Simulation summary

With r²SCAN+rVV10, we obtain for the reaction OH* + PhSH → SPh* + H2O (PhSH = benzenethiol) on model SiOCH: methylated a-SiO2, 2.8 Si-CH3 nm⁻², 1.4 OH nm⁻² (surface cell area 1.45 nm²) (remark: one patch of a glass that a learned potential made; the slab may have a lower form) a net Bader charge of the reacting Si atom at the TS of 3.27 e, a net Bader charge of the reacting O atom at the TS of -1.34 e, a net Bader charge of the reacting S atom at the TS of -0.47 e and a net Bader charge of the reacting H atom at the TS of 0.55 e.